Simulation summary

| crystal | symmetry | case | method | remark | result |
|---|---|---|---|---|---|
| alpha-quartz SiO2 | P3221 | Al on Si's site next to interstitial Cu, charge +1, spin 1/2, about C1 symmetry, nucleus: O with 2 Si at 1.63 to 1.66 Å, 2.4 Å from the atom with the most spin | DD-PBE0 on HSE06 geometries | - | ¹⁷O Fermi contact term -8.94 MHz; oxygen-17 anisotropic hyperfine constant b, defined by A∥ = a + 2b -2.84 MHz; nuclear quadrupole coupling constant of ¹⁷O -5.02 MHz; local spin population from Voronoi analysis 0.011 electrons |
| monoclinic ordered Hf$_{0.5}$Zr$_{0.5}$O$_2$ | Pc | Hf-site Cu, polar orthorhombic phase, Hf and Zr in alternate (001) planes, charge -1, spin 1, about C1 symmetry, nucleus: O with 1 Cu at 1.93 Å and 2 Zr at 2.04 to 2.16 Å, 1.93 Å from the atom with the most spin | DD-PBE0 on HSE06 geometries | - | ¹⁷O Fermi contact term -28.7 MHz; oxygen-17 anisotropic hyperfine constant b, defined by A∥ = a + 2b -22.2 MHz; nuclear quadrupole coupling constant of ¹⁷O -6.43 MHz; local spin population from Voronoi analysis 0.264 electrons |
| sapphire (Al$_2$O$_3$) | - | O self-interstitial, charge +1, spin 1/2, about C1 symmetry, nucleus: O with 4 Al at 1.87 to 2.03 Å, 3.47 Å from the atom with the most spin | DD-PBE0 on HSE06 geometries | - | ¹⁷O Fermi contact term -6.29 MHz; oxygen-17 anisotropic hyperfine constant b, defined by A∥ = a + 2b -3.33 MHz; nuclear quadrupole coupling constant of ¹⁷O 2.28 MHz; local spin population from Voronoi analysis 0.017 electrons |
| monoclinic InGaZnO$_4$ | P2/m | complex formed by Zn-site Al and a missing Zn atom, Ga and Zn ordered in rows, charge 0, spin 1/2, about C1 symmetry, nucleus: O with 1 Ga at 1.90 Å and 1 Zn at 2.00 Å, with the most spin | PBEsol on HSE06 geometries | this charge is never the stable one | ¹⁷O Fermi contact term -21.2 MHz; oxygen-17 anisotropic hyperfine constant b, defined by A∥ = a + 2b -84.8 MHz; nuclear quadrupole coupling constant of ¹⁷O -7.52 MHz; local spin population from Voronoi analysis 0.573 electrons |
| rutile SnO2 | P42/mnm | Si on Sn's site, charge +1, spin 1/2, about C2v symmetry, nucleus: O with 1 Si at 2.13 Å and 2 Sn at 2.24 Å, with the most spin | r2SCAN on HSE06 geometries | in a test radical the isotropic part was over 25% off the all-electron value | ¹⁷O Fermi contact term -86.4 MHz; oxygen-17 anisotropic hyperfine constant b, defined by A∥ = a + 2b -107 MHz |
| baddeleyite-type HfO$_2$ | - | Ti interstitial, charge +1, spin 1/2, about Ci symmetry, nucleus: O with 4 Hf at 2.15 to 2.29 Å, 3.13 Å from the atom with the most spin, mean of 2 alike | PBEsol on HSE06 geometries | - | ¹⁷O Fermi contact term -10.4 MHz; oxygen-17 anisotropic hyperfine constant b, defined by A∥ = a + 2b -3.56 MHz; nuclear quadrupole coupling constant of ¹⁷O 0.47 MHz; local spin population from Voronoi analysis 0.033 electrons |
| monoclinic ZrO$_2$ | P2$_1$/c | Zr-site Fe, charge 0, spin 2, about C1 symmetry, nucleus: O with 3 Zr at 2.10 to 2.20 Å and 1 Fe at 2.31 Å, 2.31 Å from the atom with the most spin | PBEsol on HSE06 geometries | the ground state is unsure | ¹⁷O Fermi contact term -9.91 MHz; oxygen-17 anisotropic hyperfine constant b, defined by A∥ = a + 2b -2.78 MHz; nuclear quadrupole coupling constant of ¹⁷O -1.41 MHz; local spin population from Voronoi analysis 0.064 electrons |
| ZnO | - | complex formed by O-site N and the H interstitial, charge +1, spin 1/2, about Cs symmetry, nucleus: O with 4 Zn at 1.96 to 1.98 Å, 3.22 Å from the atom with the most spin, mean of 2 alike | PBEsol on HSE06 geometries | - | ¹⁷O Fermi contact term -3.12 MHz; oxygen-17 anisotropic hyperfine constant b, defined by A∥ = a + 2b -6.13 MHz; nuclear quadrupole coupling constant of ¹⁷O -0.64 MHz; local spin population from Voronoi analysis 0.036 electrons |
| monoclinic Ga$_2$O$_3$ | - | complex formed by an O self-interstitial and an O self-interstitial, charge +1, spin 1/2, about C1 symmetry, nucleus: O with 1 O at 1.31 Å and 2 Ga at 2.03 to 2.08 Å, 1.31 Å from the atom with the most spin | HSE | this charge is never the stable one | ¹⁷O Fermi contact term -42.5 MHz; oxygen-17 anisotropic hyperfine constant b, defined by A∥ = a + 2b -73.1 MHz; nuclear quadrupole coupling constant of ¹⁷O -13.1 MHz; EFG asymmetry parameter η 0.60; local spin population from Voronoi analysis 0.396 electrons; s-orbital spin population in the atom's PAW sphere 0.007 electrons |
| orthorhombic Si$_2$N$_2$O | Cmc2$_1$ | Si-site Fe, charge +1, spin 3/2, about C1 symmetry, nucleus: O with 1 Si at 1.64 Å and 1 Fe at 1.74 Å, 1.74 Å from the atom with the most spin | HSE | the ground state is unsure | ¹⁷O Fermi contact term -18.7 MHz; oxygen-17 anisotropic hyperfine constant b, defined by A∥ = a + 2b -5.54 MHz; nuclear quadrupole coupling constant of ¹⁷O -3.89 MHz; EFG asymmetry parameter η 0.36; local spin population from Voronoi analysis 0.177 electrons; s-orbital spin population in the atom's PAW sphere 0.007 electrons |
| anatase TiO$_2$ | I4$_1$/amd | missing Ti atom, charge -3, spin 1/2, about C2v symmetry, nucleus: O with 2 Ti at 1.98 Å, with the most spin | DD-PBE0 on HSE06 geometries | this charge is never the stable one | ¹⁷O Fermi contact term -39.2 MHz; oxygen-17 anisotropic hyperfine constant b, defined by A∥ = a + 2b -125 MHz; nuclear quadrupole coupling constant of ¹⁷O -14.4 MHz; local spin population from Voronoi analysis 0.856 electrons |